Calculated properties

- Li3SbS4 in I-42m, W substituting for Sb, 1 in 8: DFT (LDA) (remark: doubtful: it includes the strain energy of another functional's geometry) energy of substitution -0.07 eV
- CsVCl6 in F-43m, #216, Mo_{V} defect, 1 of 4 replaced: DFT-r2SCAN energy of substitution 0.91 eV
- K2MoO3S in P-1, P substituting for S, 1 in 4: DFT-r2SCAN energy of substitution 2.93 eV
- In3Ga3P2As4 in P1, #1, Se_{As} defect (site 3 of 4), 1 of 8 replaced: MS0 (remark: doubtful: it includes the strain energy of another functional's geometry) energy of substitution 0.06 eV
- 4Hb-tantalum diselenide, Lu_{Ta} defect (site 2 of 2), 1 of 12 replaced: PET-OMat-S (machine-learned potential) (remark: doubtful: it includes the strain energy of another functional's geometry) energy of substitution -0.77 eV
- L12 TaRh3, Fe_{Ta} defect, 1 of 8 replaced: PET-OMat-S (machine-learned potential) energy of substitution 2.65 eV
- La3Pd2Si2N3 in I4/mmm, #139, Ga_{Si} defect, 1 of 10 replaced: MACE-MPA-0 (machine-learned potential) energy of substitution 0.94 eV
- auricupride (AuCu3), vanadium-on-Cu substitution, 1 of 24 replaced: DFT-PBEsol energy of substitution 0.75 eV
- KCuBi2S4 in P2_1, #4, Ag_{K} defect, 1 of 4 replaced: GAM (remark: doubtful: it includes the strain energy of another functional's geometry) energy of substitution 2.60 eV
- Cd3Hg4STe6 in P1, #1, In_{Hg} defect (site 2 of 4), 1 of 8 replaced: SCAN+rVV10 (remark: doubtful: it includes the strain energy of another functional's geometry) energy of substitution 0.06 eV
- CuHfNS in R-3m, #166, As_{S} defect, 1 of 8 replaced: MACE-MPA-0 (machine-learned potential) energy of substitution 1.16 eV
- SnPt4S10 in P-1, Rh substituting for Pt (site 2 of 2), 1 in 8: rVV10 energy of substitution 0.08 eV
- Nb4BSi in P4/mcc, #124, vanadium-on-Nb substitution, 1 of 16 replaced: DFT-r2SCAN (remark: doubtful: the cells may differ in a second way, such as a distortion that only some of them made, so their differences needn't come from the stated change) energy of substitution 0.30 eV
- MgMnP in P4/nmm, Ag substituting for Mg, 1 in 8: DFT (LDA) (remark: doubtful: it includes the strain energy of another functional's geometry) energy of substitution 0.76 eV
- tetragonal zinc phosphide, W_{Zn} defect (site 1 of 3), 1 of 24 replaced: DFT-PBEsol energy of substitution 2.05 eV
- SnSb3 in Pmm2, #25, Si_{Sb} defect (next to 2 Sb and 4 Sn), 1 of 24 replaced: SCAN+rVV10 (remark: doubtful: it includes the strain energy of another functional's geometry) energy of substitution 1.60 eV